rSCAN gives a neutral Vac_Sn center in La3Rh2PtSn3 [P31m] (27-atom supercell, elemental reference states) (remark: doubtful: it includes the strain energy of another functional's geometry) an energy of formation of 2.17 eV.
EV93 gives a neutral Vac_Se center (site 4 of 5) in Cd5ZnSe5Te [Pmm2] (24-atom supercell) a calculated widest band gap in the vicinity of the Fermi level of 1.252 eV and a calculated occupied-unoccupied gap of 1.252 eV.
r²SCAN predicts that Hf6CN2 [P-31m] has a volume of 15.8 Å^3/atom.
SevenNet-l3i5 (machine-learned potential) predicts that Ti3W3Al2 [R32] has a formation energy per atom of -0.29 eV/atom.
BLYP predicts that OsRuP4 [P2/m] (remark: doubtful: it includes the strain energy of another functional's geometry) has a formation energy per atom of -0.41 eV/atom.
r²SCAN+rVV10 predicts that a Li_C center in rhombohedral graphite (C) [R-3m] (1/50 substitution) has a unit-cell parameter a of 2.462 Å, a cell parameter along the c axis of 10.20 Å and a mean dopant-site bond length (CN = 3) of 2.070 Å.
HSE12 predicts that the (100) surface of HfMoO4 [Cmmm] (10.0 Å film) has a calculated bandgap energy of 0.00 eV.
HSE12 predicts that Ta2Ni3Ge(10-10) surface [P63/mmc] (12.6-Å-thick slab) has a DOS within ~0.2 eV of EF of 0.710 states/eV per atom.
r²SCAN gives an O_B center (site 1 of 3) in YB4 [P4/mbm] (1/32 substitution) a DOS within ~0.4 eV of EF of 0.143 states/eV per atom.
r²SCAN+D3(BJ) predicts that Ag substituting for Hg (site 3 of 3) in CdHg3ZnS5 [Cm] (1 in 9) has a calculated widest band gap in the vicinity of the Fermi level of 0.430 eV and a calculated occupied-unoccupied gap of 0.000 eV.
SevenNet-0 (machine-learned potential) gives Sc6PtSe2 [P-62m] a formation energy per atom of -1.05 eV/atom.
r²SCAN predicts that SrCa5S6(010) surface [C2/m] (6.0-Å-thick slab) has an electron affinity of 2.47 eV.
LDA predicts that 1T-PtTe2 has a DOS within ~0.4 eV of EF of 0.402 states/eV per atom.
r²SCAN gives Rh2Zn(001) surface [I4/mmm] (5.5-Å-thick slab) a DOS within ~0.2 eV of EF of 2.281 states/eV per atom.
HSE predicts that the (110) surface of Cu2GeS3 [Cmc21] (11.1 Å film) has a ⟨dNN⟩ of 2.216 Å, a film thickness measured between the outermost atomic centers of 9.749 Å and a shortest nearest-neighbor distance of 2.134 Å.
r²SCAN predicts that KScRu2O6(100) surface [Imm2] (5.6-Å-thick slab) has a largest atomic spin magnetic moment of 1.105 Bohr magnetons.
r²SCAN+SOC gives Au2Al(110) surface [Fm-3m] (4.2-Å-thick slab) a DOS within ~0.2 eV of EF of 0.295 states/eV per atom.
MACE-MPA-0 (machine-learned potential) gives Y2HfO5 [Cmcm] a formation energy per atom of -3.72 eV/atom.
PET-OMat-S (machine-learned potential) predicts that a neutral C_i center in Nb14WRh [Cmmm] (32-atom supercell, elemental reference states) has an energy of formation of -0.25 eV.
HSE gives Mg3Y2Cu [P63/mmc] (remark: doubtful: it includes the strain energy of another functional's geometry) a formation energy per atom of -0.08 eV/atom.
GGA-PBEsol predicts that a Se_P center in CrCoP [Pnma] (1/8 substitution) has a substitutional energy of 2.14 eV.
DD-r²SCANH predicts that Al5As3Se3 [Pm] has a calculated widest band gap in the vicinity of the Fermi level of 2.366 eV and a calculated occupied-unoccupied gap of 2.366 eV.
r²SCAN predicts that a neutral Vac_Ag center (6-fold site) in Ti3Ag3S8 [R-3m] (28-atom supercell, elemental reference states) has an energy of formation of 0.72 eV.
r²SCAN predicts that Mn6Co5Ge [Cmmm] (remark: doubtful: it includes the strain energy of another functional's geometry) has a formation energy per atom of -0.21 eV/atom.